| crystal | case | theory | remark | shortest edge length of the pseudo-cubic unit cell [Å] | second-longest pseudocubic lattice parameter [Å] | longest pseudocubic axis [Å] |
|---|---|---|---|---|---|---|
| polar Pca2₁ phase of HfO2 with 6.25 cat.% Nd and compensating vacancies on 1.56% of O sites | in-plane lattice fixed to the polar phase's (111) plane at +2% biaxial strain, most stable orientation of this phase, one Hf30Nd2O63 special quasirandom structure | LDA | not checked against measurements | 5.043 | 5.068 | 5.245 |
| Zn-W co-doped Pbcn Hf0.5Zr0.5O2 (3.12 cat.% Zn, 3.12 cat.% W) | σ = 0, single SQS configuration, Hf15Zr15ZnWO64 | r2SCAN+rVV10 | not checked against measurements | 4.945 | 5.190 | 5.673 |
| ZrO2 + 3.12 at.% Zn (cation basis), orthorhombic Pbca, antipolar, with 1.56% of O sites empty to balance the dopant charge | in-plane lattice fixed to the polar phase's (001) plane at 0% biaxial strain, most stable orientation of this phase, one Zr31ZnO63 special quasirandom structure | LDA | not checked against measurements | 4.992 | 5.014 | 5.206 |
| polar Pca2₁ phase of Hf0.5Zr0.5O2 with 6.25 cat.% Ba and compensating vacancies on 3.12% of O sites | in-plane lattice fixed to the polar phase's (001) plane at -2% biaxial strain, most stable orientation of this phase, one Hf15Zr15Ba2O62 special quasirandom structure | r2SCAN+rVV10 | not checked against measurements | 4.934 | 5.191 | 5.316 |
| zinc and tungsten co-doped Hf0.5Zr0.5O2, antipolar orthorhombic phase (Pbca), at 6.25% and 6.25% of cation sites, respectively | σ = 0, single SQS configuration, Hf14Zr14Zn2W2O64 | r2SCAN+rVV10 | not checked against measurements | 4.992 | 5.055 | 5.217 |
| antipolar orthorhombic (Pbca) ZrO2 with La on 6.25% of the cation sites and compensating vacancies on 1.56% of the O sites | clamped to the polar phase's (111) plane at +3% biaxial strain, in its own lowest orientation, one quasi-random Zr30La2O63 cell | r2SCAN | not checked against measurements | 5.171 | 5.181 | 5.354 |
| monoclinic (P21/c) ZrO2 with Si on 3.12% of the cation sites and Sn on 3.12% of the cation sites | stress-free, one quasi-random Zr30SiSnO64 cell | LDA | not checked against measurements | 5.102 | 5.141 | 5.280 |
| Hf0.5Zr0.5O2 with the monoclinic P21/c structure and 6.25% cationic substitution by Sn | in-plane lattice fixed to the polar phase's (111) plane at +2% biaxial strain, most stable orientation of this phase, one Hf15Zr15Sn2O64 special quasirandom structure | r2SCAN+rVV10 | not checked against measurements | 4.956 | 5.118 | 5.314 |
| polar orthorhombic (Pca21) Hf0.5Zr0.5O2 with Ca on 6.25% of the cation sites and compensating vacancies on 3.12% of the O sites | clamped to the polar phase's (111) plane at +2% biaxial strain, in its own lowest orientation, one quasi-random Hf15Zr15Ca2O62 cell | PBEsol | not checked against measurements | 5.083 | 5.127 | 5.279 |
| HfO2:La,Mo (12.5 and 6.25 cat%, respectively) in the monoclinic P21/c phase | σ = 0, single SQS configuration, Hf26La4Mo2O64 | HSE06 | not checked against measurements; the monoclinic phase is strongly distorted | 5.147 | 5.212 | 5.499 |
| magnesium and tantalum co-doped tetragonal-phase ZrO2 (P42/nmc), at 6.25% and 12.5% of cation sites, respectively | σ = 0, single SQS configuration, Zr26Ta4Mg2O64 | PBEsol | not checked against measurements | 5.046 | 5.059 | 5.181 |
| Y:HfO2 in the non-polar Pbcn phase, with Y on 6.25% of cation sites and compensating V_O on 1.56% of O sites | in-plane lattice fixed to the polar phase's (001) plane at -2% biaxial strain, most stable orientation of this phase, one Hf30Y2O63 special quasirandom structure | r2SCAN | not checked against measurements | 4.945 | 5.156 | 5.736 |
| monoclinic (P21/c) Hf0.5Zr0.5O2 with La on 6.25% of the cation sites and Cl on 3.12% of the anion sites | stress-free, one quasi-random Hf15Zr15La2O62Cl2 cell | HSE06 | not checked against measurements | 5.184 | 5.284 | 5.317 |
| calcium and tantalum co-doped tetragonal-phase HfO2 (P42/nmc), at 6.25% and 12.5% of cation sites, respectively | σ = 0, single SQS configuration, Hf26Ta4Ca2O64 | r2SCAN+rVV10 | not checked against measurements; the tetragonal cell is distorted, and is tetragonal only on average | 5.052 | 5.076 | 5.266 |
| lanthanum and vanadium co-doped tetragonal-phase HfO2 (P42/nmc), at 9.38% and 9.38% of cation sites, respectively | σ = 0, single SQS configuration, Hf26La3V3O64 | LDA | not checked against measurements; the tetragonal cell is distorted, and is tetragonal only on average | 5.057 | 5.092 | 5.128 |
| monoclinic (P21/c) Hf0.5Zr0.5O2 with Ba on 3.12% of the cation sites and W on 3.12% of the cation sites | stress-free, one quasi-random Hf15Zr15BaWO64 cell | r2SCAN+rVV10 | not checked against measurements | 5.128 | 5.229 | 5.262 |
| polar orthorhombic (Pca21) HfO2 with Ca on 6.25% of the cation sites and compensating vacancies on 3.12% of the O sites | clamped to the polar phase's (001) plane at +2% biaxial strain, in its own lowest orientation, one quasi-random Hf30Ca2O62 cell | LDA | not checked against measurements | 4.925 | 5.080 | 5.294 |
| Hf0.75Zr0.25O2 + 3.12 at.% Sr (cation basis), orthorhombic Pbca, antipolar, with 1.56% of O sites empty to balance the dopant charge | σ = 0, single SQS configuration, Hf23Zr8SrO63 | r2SCAN+rVV10 | not checked against measurements | 5.006 | 5.084 | 5.245 |
| P42/nmc-phase ZrO2 whose cation sites are 18.8% Pr and whose O sites are 4.69% vacant, the vacancies compensating the dopant | σ = 0, single SQS configuration, Zr26Pr6O61 | r2SCAN | not checked against measurements; the tetragonal cell is distorted, and is tetragonal only on average; nearer to cubic than to tetragonal | 5.198 | 5.208 | 5.226 |
| P21/c monoclinic Hf0.5Zr0.5O2 with cation-site Ta (12.5%) and anion-site N (6.25%) | σ = 0, single SQS configuration, Hf14Zr14Ta4O60N4 | r2SCAN+rVV10 | not checked against measurements | 5.096 | 5.176 | 5.281 |
| Y-Ta co-doped Pbcn HfO2 (6.25 cat.% Y, 6.25 cat.% Ta) | in-plane lattice fixed to the polar phase's (001) plane at -2% biaxial strain, most stable orientation of this phase, one Hf28Y2Ta2O64 special quasirandom structure | r2SCAN+rVV10 | not checked against measurements | 4.929 | 5.134 | 5.731 |
| polar Pca2₁ phase of Hf0.5Zr0.5O2 with 6.25 cat.% Er and compensating vacancies on 1.56% of O sites | in-plane lattice fixed to the polar phase's (001) plane at +2% biaxial strain, most stable orientation of this phase, one Hf15Zr15Er2O63 special quasirandom structure | r2SCAN | not checked against measurements | 5.011 | 5.167 | 5.382 |
| antipolar orthorhombic (Pbca) ZrO2 with La on 6.25% of the cation sites, compensating vacancies on 1.56% of the O sites and uncompensated vacancies on 3.12% of the O sites | stress-free, one quasi-random Zr30La2O61 cell | r2SCAN+rVV10 | not checked against measurements | 5.048 | 5.113 | 5.286 |
| antipolar orthorhombic (Pbca) Hf0.5Zr0.5O2 with Sr on 6.25% of the cation sites and compensating vacancies on 3.12% of the O sites | clamped to the polar phase's (001) plane at 0% biaxial strain, in its own lowest orientation, one quasi-random Hf15Zr15Sr2O62 cell | PBEsol | not checked against measurements | 5.040 | 5.097 | 5.266 |
| tetragonal P42/nmc Hf0.5Zr0.5O2 with Y substituting 3.12% of the cation sites and F substituting 1.56% of the anion sites | σ = 0, single SQS configuration, Zr16Hf15YO63F | r2SCAN | not checked against measurements | 5.086 | 5.088 | 5.223 |
| monoclinic (P21/c) ZrO2 with Ho on 6.25% of the cation sites and compensating vacancies on 1.56% of the O sites | stress-free, one quasi-random Zr30Ho2O63 cell | r2SCAN+rVV10 | not checked against measurements | 5.168 | 5.227 | 5.328 |
| P42/nmc-phase HfO2 whose cation sites are 6.25% La and whose O sites are 1.56% vacant, the vacancies compensating the dopant | in-plane lattice fixed to the polar phase's (111) plane at +3% biaxial strain, most stable orientation of this phase, one Hf30La2O63 special quasirandom structure | r2SCAN+rVV10 | not checked against measurements; the tetragonal cell is distorted, and is tetragonal only on average | 5.144 | 5.150 | 5.238 |
| monoclinic (P21/c) HfO2 with Li on 6.25% of the cation sites and compensating vacancies on 4.69% of the O sites | stress-free, one quasi-random Hf30Li2O61 cell | LDA | not checked against measurements | 5.062 | 5.104 | 5.231 |
| aluminum and vanadium co-doped tetragonal-phase Hf0.5Zr0.5O2 (P42/nmc), at 9.38% and 9.38% of cation sites, respectively | σ = 0, single SQS configuration, Hf13Zr13Al3V3O64 | PBEsol | not checked against measurements; the tetragonal cell is distorted, and is tetragonal only on average | 5.012 | 5.030 | 5.242 |
| lanthanum and vanadium co-doped tetragonal-phase Hf0.5Zr0.5O2 (P42/nmc), at 9.38% and 9.38% of cation sites, respectively | σ = 0, single SQS configuration, Hf13Zr13La3V3O64 | PBEsol | not checked against measurements; the tetragonal cell is distorted, and is tetragonal only on average | 5.112 | 5.146 | 5.199 |
| tetragonal (P42/nmc) HfO2 with Sn on 6.25% of the cation sites | clamped to the polar phase's (001) plane at 0% biaxial strain, in its own lowest orientation, one quasi-random Hf30Sn2O64 cell | LDA | not checked against measurements; the tetragonal cell is distorted, and is tetragonal only on average | 4.977 | 5.035 | 5.186 |
| polar Pca2₁ phase of HfO2 with 6.25 cat.% Sc and compensating vacancies on 1.56% of O sites | in-plane lattice fixed to the polar phase's (111) plane at -1% biaxial strain, most stable orientation of this phase, one Hf30Sc2O63 special quasirandom structure | r2SCAN+rVV10 | not checked against measurements | 5.007 | 5.039 | 5.199 |